Computed values

## tetragonal LaPt3Ga4 (No. 123)
DFT (r2SCAN) results
energy of the cheapest swap of two unlike atoms: 0.77 eV

## cubic Hf4Co7Sn4 (No. 215), elements: metals
DFT (r2SCAN) results
energy of the cheapest swap of two unlike atoms: 2.58 eV

## tetragonal LaRh2Si2 (No. 139), elements: metals
DFT (r2SCAN) results
energy of the cheapest swap of two unlike atoms: 2.50 eV

## ZrCu4Si2 (P42/mnm), elements: metals
DFT (r2SCAN) results
energy of the cheapest swap of two unlike atoms: 1.55 eV

## orthorhombic In3SbS2 (No. 31)
r²SCAN+rVV10 results
energy of the cheapest swap of two unlike atoms: 0.92 eV

## Sc2TeS2 (Fdd2)
DFT (r2SCAN) results
remark: another defect is cheaper
energy of the cheapest swap of two unlike atoms: 6.41 eV

## orthorhombic SrRhSn4 (No. 63)
DFT (r2SCAN) results
energy of the cheapest swap of two unlike atoms: 1.60 eV

## AlB2-type ThAl2, elements: metals
DFT (r2SCAN) results
remark: another defect is cheaper
energy of the cheapest swap of two unlike atoms: 4.74 eV

## tetragonal LaAgOTe (No. 129), elements: metals
DFT (r2SCAN) results
remark: another defect is cheaper
energy of the cheapest swap of two unlike atoms: 4.17 eV

## CsCl-type RhBe, elements: metals
DFT (r2SCAN) results
energy of the cheapest swap of two unlike atoms: 2.71 eV

## cubic ScPdAs (No. 216), elements: metals
DFT (r2SCAN) results
remark: another defect is cheaper
energy of the cheapest swap of two unlike atoms: 5.31 eV

## monoclinic CsAgHfSe3 (No. 11), elements: metals
r²SCAN+rVV10 results
energy of the cheapest swap of two unlike atoms: 1.56 eV

## orthorhombic CuSbS (No. 62)
DFT (r2SCAN) results
energy of the cheapest swap of two unlike atoms: 1.40 eV

## half-Heusler ScPdSb (No. 216), elements: metals
DFT (r2SCAN) results
remark: another defect is cheaper
energy of the cheapest swap of two unlike atoms: 5.82 eV

## orthorhombic MgRuSi (No. 43), elements: metals
DFT (r2SCAN) results
energy of the cheapest swap of two unlike atoms: -0.36 eV

## Mg38GeO40 (Pm), elements: metals
hybrid DFT (HSE06) results
energy of the cheapest swap of two unlike atoms: 0.17 eV